DFT results

crystal  symmetry  functional  misfit strain for the best symmetry-preserving match to Si(001) [%]  minimum coincidence cell area A_min on Si(001) (misfit ≤ 2%) [Å²]  epitaxial strain on Si(001) (best simple symmetry-preserving lattice match) [%]  in-plane strain for the best simple epitaxial match to the silicon (001) substrate [%]
SrGe2As2  P42mc  r2SCAN  0.4  59  0.4  0.4